DFT results

| formula | symmetry | system | functional | remark | result |
|---|---|---|---|---|---|
| Si-doped m-ZrO2 (P21/c), 6.25 cat% Si | - | epitaxially strained to the (001) plane of the polar phase at 0% biaxial strain, in its own lowest-energy orientation, single Zr30Si2O64 SQS | r²SCAN+rVV10 | - | monoclinic cell angle 101.1 °; V/N_cation 35.31 Å3; mean of the two in-plane normal stresses (positive in tension) 1.5 GPa |
| gaseous MoO(NMe2)2⁻ | - | doublet, anion of: bis(dimethylamido)oxomolybdenum | ωB97X-D3(BJ) | - | E_ZPE 4.475 eV |
| adsorbed Ni cluster of size n = 6 on Mo(110) | - | lowest-energy 3D or upright configuration | r²SCAN+rVV10 | - | minimum Ni–Ni distance within the cluster 2.27 angstrom; d_min to surface Mo 2.33 angstrom; overall charge state of the cluster from Bader charge analysis -1.67 e; m_s of the cluster (Hirshfeld, net) 1.3 Bohr magnetons; metal–support adhesion energy of the whole cluster, with the free cluster held in its adsorbed shape (positive if bound) 15.41 eV |
| gallium nitride | - | fluorine–oxygen defect pair (F_N–O_N), in the q = +1 charge state | r2SCAN | such values missed their lab check, which had only other elements | Ga 2p binding energy shift relative to defect-free bulk in the initial-state approximation (single atom 4.7 Å from the defect centre) 0.33 eV |
| InGaZnO4 (amorphous, initially bare) after 2-for-1 substitution of Cl for O at 3.4 O sites per square nanometer | - | removal of one surface atom as ZnCl2(g), simulation cell with a 1.16 nm² cross-section parallel to the surface | RPBE//r²SCAN+rVV10 | not checked against measurements; a rebuilt layer, which a real surface needn't reach; an upper bound; one patch of a glass that a learned potential made | removal energy of the most easily removed site found, with surface species providing any ligands 0.95 eV |
| monoclinic ZrO2 | P21/c | N on O's site next to interstitial H, charge 0, at a 3-fold site of O, C1 symmetry, local vibrational mode: the 2nd highest of 2, a bend or wag of H across its bond to N | r2SCAN | - | change in harmonic vibrational frequency on ¹⁵N labelling of the ¹⁴N atom of the defect -4.0 cm⁻¹ |
| polar o-HfO2 with 6.25% of the cations replaced by Be and 3.12% of the O sites left vacant as compensation | - | 0 GPa, one Hf30Be2O62 quasirandom supercell, spatially uniform +P to −P switching, tetragonal pathway | r2SCAN | not checked against measurements; the tetragonal structure is distorted | ferroelectric switching barrier 54.3 meV per formula unit; E_reversed − E_initial (dopants fixed in place) 30.3 meV per formula unit; ferroelectric polarization P_s along c, half of the total reversal 2P_s 42.7 μC/cm2 |
| surface step RhO(acac)* → RhO* + acac* on the Rh(211) surface | - | acac: acetylacetonate | harmonic transition-state theory on RPBE//rev-vdW-DF2 | - | log10(k_f/s⁻¹) at 200 °C 8.6; log10(k_f/s⁻¹) at 300 °C 9.1; log10(k_f/s⁻¹) at 400 °C 9.6; base-10 logarithm of the per-site reverse rate constant in s⁻¹ at 300 °C and unit coverages 6.5 |
| Ar–Bi pair (neutral atoms, isolated) | - | lowest-energy state found, classical scattering from the repulsive branch, Bi incident on Ar at rest, as a function of laboratory energy | scalar-relativistic r²SCAN | not checked against measurements | elastic stopping cross section at 623 eV 852 eV Å²; elastic stopping cross section at 1869 eV 1530 eV Å²; elastic stopping cross section at 6231 eV 2670 eV Å²; elastic stopping cross section at 18694 eV 4080 eV Å² |
| slab model of the monoclinic HfO2 (010) surface (P21/c, free-standing, 6 cation layers) | - | NH groups replacing surface oxygen one for one, 1 per 26 Å² on each face | r²SCAN+rVV10 | not checked against measurements | surface stress along the 5.09 Å cell edge (tensile positive) 0.43 N/m; transverse surface stress (90° to the 5.09 Å cell axis, tensile > 0) 4.42 N/m; abs. shear surface stress (along the 5.09 Å cell axis) 0.99 N/m |
| splitting of chemisorbed SiBr3N(CH3)2 into adsorbed SiBr2N(CH3)2 and a bromine adatom on Si-terminated MoSi2(112) with the tetragonal structure | - | - | optB88-vdW//rev-vdW-DF2 | not checked against measurements | ΔE of reaction with adsorbates at infinite separation -1.48 eV |
| amorphous indium gallium zinc oxide with an atomic ratio of In:Ga:Zn = 3:1:2 | - | In atom (neighbours O at 2.02, 2.09, 2.14 and 2.21 Å; H at 1.81 Å; nearest metal Zn at 3.01 Å; 1.81 Å from the defect) at an O vacancy holding two H (charge +2; as one H on metal and a hydroxyl; the missing O was bonded to 4 In; nearest metals In at 2.0 Å, In at 2.2 Å, In at 2.3 Å, In at 2.5 Å and Ga at 3.5 Å) | HSE06 on r²SCAN geometries | such values missed their lab check, which had only other elements; a learned potential made the glass; includes a lasting rearrangement of the glass; the sign means little, as η is near 1 | ¹¹⁵In nuclear quadrupole coupling constant (C_Q) 195 MHz; asymmetry parameter η of the electric field gradient tensor 0.99 |
| polar orthorhombic (Pca21) HfO2 with Ti on 6.25% of the cation sites | - | (001) film at -1% biaxial strain, one quasi-random Hf30Ti2O64 cell, uniform polarization reversal with oxygen crossing the cation planes, through Pbcm | r2SCAN | the same calculation in r2SCAN+rVV10 missed its lab check; real films switch at far lower fields | forward intrinsic coercive field (maximum-slope estimate from the switching path) 18.3 MV/cm; ideal coercive field from the steepest point of the switching energy profile, backward 18.3 MV/cm |
| gas-phase reaction GaMe2Cl + NH3 → GaMeCl(NH2) + CH4 | - | - | transition-state theory on CCSD(T)//PBE0-D3(BJ) | not checked against measurements; the barrier from the reactants' complex may be much higher | base-10 logarithm of the per-molecule reaction rate in s⁻¹ at 200 °C and p(co-reactant) = 100 Pa -7.0; base-10 logarithm of the per-molecule reaction rate in s⁻¹ at 300 °C and p(co-reactant) = 100 Pa -5.3; base-10 logarithm of the per-molecule reaction rate in s⁻¹ at 400 °C and p(co-reactant) = 100 Pa -4.0 |
| dimerized Si0.5Ge0.5(100)-(2×1) with all dimer atoms singly capped by hydrogen | - | etch step (*Si)2(*SiH)Ge(OH) + H2O(g) → (*Si)2Ge(OH)2 + *SiH2 (H2O breaking the Ge-Si dimer bond), cleavage of the 2.46 Å bond of the Ge initially coordinated by O at 1.81 Å and Si at 2.40, 2.42 and 2.46 Å, cell area 1.22 nm² | transition-state theory on HSE06-D3(BJ)//r²SCAN+rVV10 with a ωB97M-V cluster correction | r2SCAN+rVV10 missed its lab check on barriers; one random arrangement of the alloy | log10(r/s⁻¹) for barrier crossing per vacant site from the gas at 1 Torr and 25 °C -16.4; log10(r/s⁻¹) for barrier crossing per vacant site from the gas at 1 Torr and 250 °C -8.4; log10(r/s⁻¹) for barrier crossing per vacant site from the gas at 1 Torr and 600 °C -4.0; log10(k/s⁻¹) for barrier crossing from the adsorbed state at 25 °C -13.9; log10(k/s⁻¹) for barrier crossing from the adsorbed state at 250 °C -2.9; log10(k/s⁻¹) for barrier crossing from the adsorbed state at 600 °C 2.9 |
| clean (111) surface of platinum | - | one impact of a neutral 14.3 eV Xe atom, θ_i = 45° from the normal, impact parameters b_1 = 0.89 Å and b_2 = 1.11 Å (both top-layer Pt), T_s = 0 K | r²SCAN molecular dynamics | not checked against measurements; one trajectory, not a mean | residual broken-bond count in the slab 0.00 |
| seventh intermediate in the aqueous cleavage of the Si-N bond of Si(NHSiH3)F2-NHSiH3 (a cluster model of silicon nitride) by water (helped by H3PO4) | - | 3 further explicit waters, etchant at 1 mol/L, associative path; at this point: adduct | B3LYP-D4/C-PCM | - | Si–N_LG distance (LG: leaving group) 1.988 angstrom; new Si–O bond length 1.675 angstrom; bond angle between the newly attached and departing groups 87 ° |
| gas-phase reaction SeH(OEt) → SeH(OH) + C2H4 | - | - | r²SCAN-D4//PBE0-D3(BJ) | not checked against measurements | enthalpy change of the reaction at 298 K 75.3 kJ/mol |
| methyl-functionalized amorphous SiO2 (model of SiOCH) with 2.8 Si-CH3/nm² and 1.4 OH/nm² | - | reaction C-H* + RuO4 → C-(RuO4·H)* at a full inhibitor layer of HCOOH (bound by HCOOH + OH* → CHO2* + H2O; 1.4 per nm²), cell footprint 1.45 nm² | HSE06-D3(BJ)//r²SCAN+rVV10 | not checked against measurements; one patch of a glass that a learned potential made; the slab may have a lower form | energy of the transition state with respect to the separated reactants 0.65 eV; energy barrier with respect to the adsorbed state 1.25 eV; shift of the transition-state energy by the inhibitor, inhibited less uninhibited surface, each at its best site 0.06 eV; reaction energy to the adsorbed products, relative to the separated reactants -2.01 eV |
| N_O in amorphous In-Ga-Zn-O (In:Ga:Zn = 2:1:2) | - | oxygen site, original nearest neighbors: Zn 1.96 Å, In 2.10 Å, In 2.18 Å, In 2.33 Å | HISS | a learned potential made the glass; not checked against measurements, and a related check on crystals missed; a single hole may be bound too weakly; one site in one model; may include the glass's own relaxation; includes a lasting rearrangement of the glass | (0/+1) charge transition level below the CBM 0.68 eV; (0/+1) charge transition level above the VBM 2.62 eV |
| reaction Sc(SiH3)3(g) → Sc(SiH3)2(g) + SiH3(g) | - | - | r²SCAN-D4//ωB97X-D3(BJ) | not checked against measurements; an electronic state is unsure | D_0 2.18 eV |
| a-In-Ga-Zn-O (In:Ga:Zn = 1:3:2) containing an H_i defect | - | H in a hydroxyl, charge state q = -1, hydroxyl O attached to Ga at 1.89 Å and to Zn at 2.19 Å, next O 2.2 Å from this H | r2SCAN | a learned potential made the glass; this method's wavenumbers just missed their lab check | O-H stretching frequency in the harmonic approximation 3738 cm⁻¹; interatomic distance of the O–H bond 0.966 angstrom; q_Bader(H) 0.57 e |
| aqueous-phase Ti–N bond scission by F⁻ in the model cluster Ti(OH)3-NHTi(OH)3 for the oxidised surface of titanium nitride | - | plus 3 explicit H2O, etchant conc. 1 M, route beginning with attachment of the incoming group to the metal | PBE0-D3(BJ)/SMD//B3LYP-D4 | this method missed its lab check; the metal has fewer neighbors than in many solids, so may react far more easily than its film; the metal may hold too few waters; ωB97M-V's barriers on metals are below measured ones; forms with a further bridge, which can be much lower, were left out | Gibbs energy of activation at 25 °C taken as the largest increase from the reactants or any preceding minimum 21.5 kJ/mol; log10 k (Eyring, per bond, k in s⁻¹, 25 °C, 1 M etchant) 9.0 |
| conversion of adsorbed CH3CH2OH and adsorbed fluorine into adsorbed CH3CH2O and adsorbed HF on Ir(111) | - | - | RPBE//rev-vdW-DF2 | a lower minimum lies just before the saddle; the top lies below the separated reactants or products | activation energy E_a (reference: reactants adsorbed separately) 0.10 eV |